Simulation summary

Formula; Case; Method; Sb-C bond distance [angstrom]
gaseous triethylantimony (SbEt3); Sb atom (bonded to 3 C), isolated molecule; r²SCAN+rVV10; 2.18